DFT results

Crystal; System; Method; Remark; Energy relative to the polar orthorhombic Pca2_1 film [meV per formula unit]
polar orthorhombic (Pca21) ZrO2 with Er on 6.25% of the cation sites and compensating vacancies on 1.56% of the O sites; clamped to the polar phase's (001) plane at +2% biaxial strain, in its own lowest orientation, one quasi-random Zr30Er2O63 cell; DFT (r2SCAN); not checked against measurements; -13.8
O-deficient, Mg-doped monoclinic ZrO2 (P21/c), 6.25% of cation sites holding Mg and 3.12% of O sites empty for charge neutrality; lattice-matched to the polar phase's (001) plane under +2% biaxial strain, own minimum-energy orientation, cation disorder from a single Zr30Mg2O62 SQS; HSE06 on r2SCAN+rVV10 geometries; not checked against measurements; -97.4
Ba:ZrO2 in the antipolar Pbca phase, 6.25 cation% Ba, with compensating V_O on 3.12% of O sites; lattice-matched to the polar phase's (001) plane under +2% biaxial strain, own minimum-energy orientation, cation disorder from a single Zr30Ba2O62 SQS; HSE06 on r2SCAN+rVV10 geometries; not checked against measurements; -25.6
polar orthorhombic (Pca21) ZrO2; clamped to the polar phase's (101) plane at 0% biaxial strain, in its own lowest orientation; DFT (LDA); not checked against measurements; 0.0
Pbcn-phase HfO2 with La and Nb substituting 6.25% and 6.25% of the cations, respectively; lattice-matched to the polar phase's (001) plane under -2% biaxial strain, own minimum-energy orientation, cation disorder from a single Hf28La2Nb2O64 SQS; DFT (PBEsol); not checked against measurements; 13.7
Ba-doped polar orthorhombic Hf0.5Zr0.5O2 (Pca2₁) with Ba on 3.12% of cation sites and charge-compensating vacancies on 1.56% of O sites; lattice-matched to the polar phase's (111) plane under +2% biaxial strain, own minimum-energy orientation, cation disorder from a single Zr16Hf15BaO63 SQS; DFT (r2SCAN); not checked against measurements; 0.0
O-deficient, La-doped monoclinic HfO2 (P21/c), 6.25% of cation sites holding La and 1.56% of O sites empty for charge neutrality; lattice-matched to the polar phase's (111) plane under -3% biaxial strain, own minimum-energy orientation, cation disorder from a single Hf30La2O63 SQS; DFT (LDA); not checked against measurements; 23.5
Y:HfO2 in the antipolar Pbca phase, 6.25 cation% Y, with compensating V_O on 1.56% of O sites; lattice-matched to the polar phase's (111) plane under -1% biaxial strain, own minimum-energy orientation, cation disorder from a single Hf30Y2O63 SQS; DFT (r2SCAN); not checked against measurements; -13.0
monoclinic (P21/c) HfO2 with Sc on 12.5% of the cation sites and compensating vacancies on 3.12% of the O sites; clamped to the polar phase's (001) plane at 0% biaxial strain, in its own lowest orientation, one quasi-random Hf28Sc4O62 cell; DFT (LDA); not checked against measurements; -38.2
ZrO2 + 6.25 at.% Ce (cation basis), orthorhombic Pbca, antipolar; lattice-matched to the polar phase's (111) plane under +1% biaxial strain, own minimum-energy orientation, cation disorder from a single Zr30Ce2O64 SQS; DFT (LDA); not checked against measurements; -7.3
Nd:HfO2 in the antipolar Pbca phase, 6.25 cation% Nd, with compensating V_O on 1.56% of O sites; lattice-matched to the polar phase's (111) plane under +2% biaxial strain, own minimum-energy orientation, cation disorder from a single Hf30Nd2O63 SQS; DFT (LDA); not checked against measurements; -16.4
(Y, Nb) co-doped monoclinic HfO2 (P21/c) with 6.25% Y and 6.25% Nb on the cation sites; lattice-matched to the polar phase's (001) plane under +2% biaxial strain, own minimum-energy orientation, cation disorder from a single Hf28Y2Nb2O64 SQS; DFT (LDA); not checked against measurements; -74.0